With r2SCAN, we obtain for an O atom (bonded to 2 In, 1 Ga and 1 Zn at 1.92 to 2.22 Å) in amorphous mixed oxide of indium, gallium and zinc in the atomic proportions 2:1:2 (undefected host, quenched structure no. 7) (remark: such values missed their lab check; a learned potential made the glass) an oxygen-17 quadrupolar coupling C_Q of -2.44 MHz and an EFG asymmetry parameter η of 0.56.

With HSE06 on r2SCAN geometries, we obtain for an O atom (bonded to 3 In; 1.51 Å from the defect) at interstitial H (charge +1; as a hydroxyl; nearest metals In at 2.6 Å, In at 2.6 Å, Zn at 2.7 Å, In at 2.8 Å and In at 3.3 Å) in amorphous mixed oxide of indium, gallium and zinc in the atomic proportions 10:1:1 (remark: such values missed their lab check; a learned potential made the glass) an oxygen-17 quadrupolar coupling C_Q of -3.58 MHz.

With r2SCAN, we obtain for an O atom (bonded to 1 In, 1 Ga and 1 Zn; 2.95 Å from the defect) at interstitial H (charge -1; as H on metal; nearest metals Zn at 1.6 Å, In at 1.9 Å, In at 2.8 Å, Ga at 3.1 Å and In at 3.4 Å) in amorphous In-Ga-Zn oxide (In:Ga:Zn = 3:2:1) (remark: such values missed their lab check; a learned potential made the glass; usually not the lowest form at this charge; includes a lasting rearrangement of the glass) an oxygen-17 quadrupolar coupling C_Q of 5.58 MHz and an EFG asymmetry parameter η of 0.47.

With LAK on r2SCAN geometries, we obtain for an O atom (bonded to 2 In and 2 Zn; 2.88 Å from the defect) at interstitial H (charge -1; as H on metal; nearest metals In at 1.9 Å, Zn at 2.0 Å, In at 2.2 Å, In at 3.0 Å and In at 3.4 Å) in amorphous indium zinc oxide with an atomic In:Zn ratio of 1:1 (remark: such values missed their lab check; a learned potential made the glass; usually not the lowest form at this charge; includes a lasting rearrangement of the glass; the sign means little, as η is near 1) an oxygen-17 quadrupolar coupling C_Q of -3.07 MHz.

Calculations on an O atom (bonded to 3 Ga; 3.05 Å from the defect) at an O vacancy (charge 0; the missing O was bonded to 2 Ga and 1 Zn; nearest metals Ga at 1.6 Å, Zn at 1.7 Å, Ga at 2.8 Å, Zn at 3.0 Å and Ga at 3.2 Å) in amorphous gallium zinc oxide with an atomic Ga:Zn ratio of 1:1 with HSE06 on r2SCAN geometries (remark: such values missed their lab check; a learned potential made the glass) yield an oxygen-17 quadrupolar coupling C_Q of 5.27 MHz.

With HSE06 on r2SCAN geometries, we obtain for an O atom (bonded to 3 Ga at 1.87 to 1.91 Å) in amorphous In-Ga-Zn oxide (In:Ga:Zn = 2:3:1) (defect-free, quenched sample 3) (remark: such values missed their lab check; a learned potential made the glass) an oxygen-17 quadrupolar coupling C_Q of 6.28 MHz.

With r2SCAN, we obtain for an O atom (bonded to 4 In; 2.76 Å from the defect) at an O vacancy (charge +2; the missing O was bonded to 2 In and 2 Ga; nearest metals Ga at 2.0 Å, Ga at 2.1 Å, In at 2.6 Å, In at 2.7 Å and In at 3.6 Å) in amorphous indium gallium oxide with an atomic In:Ga ratio of 3:1 (remark: such values missed their lab check; a learned potential made the glass) an oxygen-17 quadrupolar coupling C_Q of 1.94 MHz and an EFG asymmetry parameter η of 0.42.

With LAK on r2SCAN geometries, we obtain for an O atom (bonded to 3 In and 1 Zn; 2.76 Å from the defect) at interstitial H (charge -1; as H on metal; nearest metals Zn at 1.8 Å, In at 1.9 Å, Zn at 2.3 Å, Zn at 2.9 Å and In at 3.5 Å) in amorphous indium zinc oxide with an atomic In:Zn ratio of 2:1 (remark: such values missed their lab check; a learned potential made the glass; usually not the lowest form at this charge) an oxygen-17 quadrupolar coupling C_Q of -2.21 MHz.

With HSE06 on r2SCAN geometries, we obtain for an O atom (bonded to 3 In and 1 Ga at 1.87 to 2.60 Å) in amorphous indium gallium oxide with an atomic In:Ga ratio of 1:1 (undefected host, quenched structure no. 8) (remark: such values missed their lab check; a learned potential made the glass) an oxygen-17 quadrupolar coupling C_Q of 3.71 MHz.

With HSE06 on r2SCAN geometries, we obtain for an O atom (bonded to 2 Ga and 1 Zn at 1.81 to 1.97 Å) in amorphous gallium zinc oxide with an atomic Ga:Zn ratio of 2:1 (undefected host, quenched structure no. 7) (remark: such values missed their lab check; a learned potential made the glass) an oxygen-17 quadrupolar coupling C_Q of 5.98 MHz.

With r2SCAN, we obtain for an O atom (bonded to 2 Ga and 1 Zn at 1.86 to 1.97 Å) in amorphous mixed oxide of indium, gallium and zinc in the atomic proportions 1:4:1 (undefected host, quenched structure no. 3) (remark: such values missed their lab check; a learned potential made the glass; the sign means little, as η is near 1) an oxygen-17 quadrupolar coupling C_Q of -4.93 MHz and an EFG asymmetry parameter η of 0.91.

Calculations on an O atom (bonded to 2 In and 2 Zn; to 2 In and 3 Zn without the defect; 2.65 Å from the defect) at an O vacancy (charge +2; the missing O was bonded to 1 In and 3 Zn; nearest metals Zn at 2.0 Å, Zn at 2.1 Å, Zn at 2.5 Å, In at 2.8 Å and In at 2.9 Å) in amorphous indium zinc oxide with an atomic In:Zn ratio of 1:2 with HSE06 on r2SCAN geometries (remark: such values missed their lab check; a learned potential made the glass; includes a lasting rearrangement of the glass) yield an oxygen-17 quadrupolar coupling C_Q of 2.91 MHz.